DFT results

When the (001) surface plane of orthorhombic AgAl3 (Pmmn) (11.1 Å film) is calculated with GGA-PBEsol, the surface energy per unit area is 1.1 J m⁻².
We ran MACE-MPA-0 (machine-learned potential) on the (001) surface of IrAl2 (Cmcm) (17.8 Å film) and found that its surface energy per unit area is 1.4 J m⁻².
When the (11-20) surface plane of trigonal PdNiIn3 (P-3m1) (6.7 Å film) is calculated with r²SCAN, the surface energy per unit area is 1.0 J m⁻².
When the (100) surface plane of orthorhombic ordered Hg0.5Zn0.5Se0.5Te0.5 (Pmn2_1) (6.4 Å film) is calculated with GGA-PBEsol, the surface energy per unit area is 0.2 J m⁻².